## orthorhombic Hf6NbCr2In3 (Cmmm, No. 65)
MACE-MPA-0 (machine-learned potential) results
formation enthalpy: -0.06 eV/atom

## orthorhombic MoAgCu2 (Pmm2, No. 25)
DFT (PBEsol) results
formation enthalpy: 0.41 eV/atom

## MgHfAu2 (Fm-3m)
DFT (PBEsol) results
formation enthalpy: -0.60 eV/atom

## tetragonal Hf2RhAu (P4/mmm, No. 123)
r2SCAN+SOC results
formation enthalpy: -0.67 eV/atom

## tetragonal MgGa2Te4 (P-42m, No. 111)
SOGGA results
formation enthalpy: -0.37 eV/atom

## tetragonal Zn8SeTe7 (P-42m, No. 111)
r2SCAN meta-GGA results
formation enthalpy: -0.59 eV/atom

## Rb2AsI5 (I4mm)
DFT-LDA results
formation enthalpy: -1.19 eV/atom

## tetragonal Ag2Cu5 (I4/mmm, No. 139)
AM05 results
remark: doubtful: it includes the strain energy of another functional's geometry
formation enthalpy: 0.05 eV/atom

## tetragonal BaLaCuSe4 (I4mm, No. 107)
MACE-MPA-0 (machine-learned potential) results
formation enthalpy: -1.35 eV/atom

## tetragonal BaCa2Ag (P4/mmm, No. 123)
DFT-LDA results
formation enthalpy: -0.12 eV/atom

## TaGe (P-6m2)
RPA@r2SCAN results
formation enthalpy: -0.17 eV/atom

## trigonal GeGaAsTe (P3m1, No. 156)
TM results
remark: doubtful: it includes the strain energy of another functional's geometry
formation enthalpy: -0.13 eV/atom

## Pt2Zn2Si (P-3m1)
DFT (PBEsol) results
formation enthalpy: -0.50 eV/atom

## hexagonal BaPdSb (P-6m2, No. 187)
r2SCAN-L results
formation enthalpy: -0.99 eV/atom

## tetragonal FeMn4Ge3 (P4/mmm, No. 123)
r2SCAN meta-GGA results
remark: doubtful
formation enthalpy: 0.02 eV/atom

## tetragonal K2GaF5 (P4/mmm, No. 123)
r2SCAN meta-GGA results
formation enthalpy: -3.04 eV/atom